{"formula": "hexagonal LuKO2", "sg": "P63/mmc", "case": "neutral hydrogen in an interstitial position, 32-atom cell, μi = μi(pure element)", "xc": "SevenNet-l3i5 (machine-learned potential)", "formation energy E_f [eV]": 1.76}
{"formula": "monoclinic WTa2TeS5", "sg": "Cm", "xc": "rev-vdW-DF2", "DOS near EF (about ±0.4 eV) [states/eV per atom]": 0.282}
{"formula": "tetragonal AlPd6Mo", "sg": "P4/mmm", "case": "neutral palladium vacancy defect (next to 4 Al and 8 Pd), 32-atom cell, μi = μi(pure element)", "xc": "DFT (PBEsol)", "formation energy E_f [eV]": 1.84}
{"formula": "trigonal Al5GaAs2Sb4", "sg": "P3m1", "case": "neutral arsenic-on-antimony antisite defect (site 4 of 4), 48-atom cell, μi = μi(pure element)", "xc": "HSE06 hybrid DFT", "remark": "doubtful: it includes the strain energy of another functional's geometry", "formation energy E_f [eV]": -0.64}
{"formula": "tetragonal HfMnAs2O8", "sg": "I-4m2", "case": "neutral arsenic vacancy defect (site 2 of 2), 36 atoms per supercell", "xc": "r2SCAN meta-GGA", "remark": "not the ground state; doubtful", "net magnetic moment of the simulation cell (spin only) [Bohr magnetons]": 10, "max. atomic spin moment ms [Bohr magnetons]": 4.139}
{"formula": "L21 SnCo2Ti", "case": "substitutional molybdenum on the titanium site, with 25% molybdenum", "xc": "r2SCAN meta-GGA", "DOS near EF (about ±0.4 eV) [states/eV per atom]": 0.270, "degree of spin polarisation around EF [%]": 96.34, "net magnetic moment of the simulation cell (spin only) [Bohr magnetons]": 10, "max. atomic spin moment ms [Bohr magnetons]": 1.275}
{"formula": "Ca2In3", "sg": "Fdd2", "xc": "r2SCAN meta-GGA", "atomic volume [Å³/atom]": 28.3}
{"formula": "(100)-oriented tetragonal Au3Pt surface", "sg": "I4/mmm", "case": "thickness t = 10.3 Å", "xc": "PET-OMAD-S (machine-learned potential)", "surface energy [J/m2]": 1.44}
{"formula": "orthorhombic Zr3Cd", "sg": "Fmmm", "xc": "HSE06 hybrid DFT", "computed electronic band gap [eV]": 0.00}
{"formula": "orthorhombic InGa2P2As", "sg": "Pmm2", "xc": "HSE06 hybrid DFT", "computed electronic band gap [eV]": 1.55}
{"formula": "orthorhombic Ga3Ba2Si", "sg": "Fmmm", "case": "substitutional aluminum on the silicon site, 1 in every 4 substituted", "xc": "HSE06 hybrid DFT", "DOS near EF (about ±0.4 eV) [states/eV per atom]": 0.379}
{"formula": "monoclinic Ge2CSn3Si2", "sg": "Cm", "xc": "DFT (PBEsol)", "enthalpy of mixing ΔH_mix from the Cm end members Ge3Sn3Si2 and C3Sn3Si2 [meV atom⁻¹]": 47.91}
{"formula": "orthorhombic AlZr5HfAs2", "sg": "Amm2", "xc": "DFT-LDA", "remark": "doubtful: it includes the strain energy of another functional's geometry", "enthalpy of mixing ΔH_mix from the P-62m end members Zr6AlAs2 and Hf6AlAs2 [meV atom⁻¹]": 13.99}
{"formula": "cubic SnNbBa2O6", "sg": "Fm-3m", "xc": "r2SCAN meta-GGA", "reflectance (589 nm) [%]": 9.343, "n(589 nm)": 1.879, "optical extinction coefficient at a wavelength of 589 nm": 0.040, "n(193 nm)": 1.578, "optical extinction coefficient at a wavelength of 193 nm": 0.918}
{"formula": "1T-titanium diselenide", "case": "substitutional manganese on the titanium site, 1 in every 9 substituted", "xc": "vdW-DF-C09", "DOS near EF (about ±0.4 eV) [states/eV per atom]": 0.362, "degree of spin polarisation around EF [%]": 0.28, "net magnetic moment of the simulation cell (spin only) [Bohr magnetons]": 2.902, "max. atomic spin moment ms [Bohr magnetons]": 2.971}
{"formula": "cubic Cu2Ti4O", "sg": "Fd-3m", "case": "substitutional chromium on the titanium site (6-fold site), 1 in every 16 substituted", "xc": "HSE06 hybrid DFT", "remark": "doubtful", "substitutional energy [eV]": 1.47}
{"formula": "AlCu", "sg": "P21/m", "case": "(010) surface, 8.0 Å film", "xc": "r2SCAN meta-GGA", "work function Φ [eV]": 4.63}
{"formula": "monoclinic Al7Ag5", "sg": "Pm", "case": "substitutional platinum on the silver site (site 4 of 5), 1 in every 10 substituted", "xc": "vdW-DF3-opt2", "remark": "doubtful: it includes the strain energy of another functional's geometry", "substitutional energy [eV]": -1.87}
{"formula": "orthorhombic NiRuTi2Ge2", "sg": "Pmn21", "case": "substitutional indium on the germanium site (next to 1 Ni, 3 Ru and 5 Ti), 1 in every 8 substituted", "xc": "DFT-LDA", "remark": "doubtful: it includes the strain energy of another functional's geometry", "substitutional energy [eV]": 2.24}
{"formula": "trigonal AlIn5N3As3", "sg": "P31m", "xc": "SCAN", "remark": "doubtful: it includes the strain energy of another functional's geometry", "E_form [eV per atom]": -0.06}
{"formula": "orthorhombic Nb5Ge2Sb", "sg": "Fmmm", "xc": "r2SCAN meta-GGA", "DOS near EF (about ±0.4 eV) [states/eV per atom]": 0.535}
{"formula": "Y2Au3Al4Sn", "sg": "P-4m2", "case": "neutral Al-on-Y antisite, 40-atom cell, from the pure elements", "xc": "PET-MAD-S 1.6 (machine-learned potential)", "formation energy E_f [eV]": 3.76}
{"formula": "(110)-oriented tetragonal AlIr2Mo surface", "sg": "P4/mmm", "case": "thickness t = 8.0 Å", "xc": "r²SCAN+SOC", "computed electronic band gap [eV]": 0.00}
{"formula": "(110)-oriented monoclinic PtV3N surface", "sg": "C2/m", "case": "thickness t = 10.6 Å", "xc": "r²SCAN+SOC", "remark": "doubtful: it includes the strain energy of another functional's geometry", "surface energy [J/m2]": 2.73}
{"formula": "SrNb7O9", "sg": "P4/mmm", "case": "neutral Nb vacancy (site 1 of 3), 34-atom cell, from the pure elements", "xc": "MACE-MPA-0 (machine-learned potential)", "formation energy E_f [eV]": 1.69}
{"formula": "trigonal PbI2 (lead(II) iodide)", "sg": "P3m1", "case": "free-standing 2D crystal, 1 monolayer", "xc": "r2SCAN meta-GGA", "E_vac − E_CBM [eV]": 3.64}
{"formula": "Hf4S3Se5", "sg": "Pm", "case": "Bi substituting for Se (site 2 of 5), 1 in 10", "xc": "CAM-B3LYP", "remark": "doubtful: the step to a band edge, which was taken from another method's bands, may not hold here", "computed energy separation between the highest filled and lowest empty states [eV]": 0.000}
{"formula": "(010)-oriented monoclinic Ga2Ni4La3 surface", "sg": "C2/m", "case": "thickness t = 6.3 Å", "xc": "DFT (PBEsol)", "computed electronic band gap [eV]": 0.00}
{"formula": "HfZrB4", "sg": "P6/mmm", "xc": "HSE06 hybrid DFT", "remark": "doubtful: it includes the strain energy of another functional's geometry", "E_form [eV per atom]": -1.10}
{"formula": "(110)-oriented tetragonal Ga2Co3V surface", "sg": "P4/mmm", "case": "thickness t = 11.4 Å", "xc": "DFT (PBEsol)", "DOS near EF (about ±0.2 eV) [states/eV per atom]": 0.866}
{"formula": "tetragonal NiPt2W", "sg": "I4/mmm", "xc": "DFT (PBEsol)", "C13 [GPa]": 246.6, "C33 [GPa]": 440.5, "C44 [GPa]": 169.1, "Voigt-Reuss-Hill Poisson ratio ν_VRH": 0.315, "polycrystalline longitudinal elastic wave velocity vl [km s⁻¹]": 5.037, "polycrystalline shear wave velocity [km s⁻¹]": 2.616}
{"formula": "monoclinic NbK3O2SeS", "sg": "Cm", "xc": "SCAN", "remark": "doubtful: it includes the strain energy of another functional's geometry", "E_form [eV per atom]": -1.94}